Simulation summary

formula  symmetry  case  functional  remark  electron affinity [eV]
rhombohedral ScSnSbTe₄  #160  nanosheet, layer number N = 1  LAK  doubtful  3.69
ordered InTe₀.₅Se₀.₅  -  nanosheet  HSE  doubtful  3.79